1. trigonal La2SbCl2 (P-3m1, No. 164): r2SCAN+rVV10 enthalpy of formation -2.14 eV/atom
2. Rb2ZnGeTe4 (I-42m): HSE calculated E_gap 1.40 eV